First-principles data

TiIrCo2 in P4/mmm; rMS-RPBEl; energy of formation -0.43 eV per atom
YAuIn5 in P4/mmm; optB88-vdW; energy of formation -0.28 eV per atom
AlB3N3P in R3m; AM05; energy of formation -0.65 eV per atom
MgZn2WN4 in I-42m; DFT-HSE06 (remark: doubtful: it includes the strain energy of another functional's geometry); energy of formation -0.51 eV per atom
Cs2SbO3F in I4mm; SevenNet-0 (machine-learned potential); energy of formation -1.75 eV per atom
Mg4Bi2O in I4/mmm; TPSS; energy of formation -0.90 eV per atom
InGa2AlSb4 in P3m1; DFT-HSE06; energy of formation -0.23 eV per atom
CsRbIn2I4 in C2; PET-OMat-S (machine-learned potential); energy of formation -1.10 eV per atom
Ca2MgBiAs in Cmc21; DFT-PBEsol; energy of formation -0.90 eV per atom
IrAl2 in P-62m; MACE-MPA-0 (machine-learned potential); energy of formation -0.78 eV per atom
NaBC in P6_3/mmc; DFT-r2SCAN; energy of formation -0.15 eV per atom
Rb2SrOsO6 in Fm-3m; WC (remark: doubtful: it includes the strain energy of another functional's geometry); energy of formation -1.84 eV per atom
BaCaTi2O6 in R3; DFT-PBEsol; energy of formation -3.14 eV per atom
Ti6ZnGa in Pm-3; DFT-HSE06; energy of formation -0.18 eV per atom
AgIr7 in P4/mmm; DFT-r2SCAN; energy of formation 0.11 eV per atom
CaNi3Al2 in P6/mmm; MACE-MPA-0 (machine-learned potential); energy of formation -0.47 eV per atom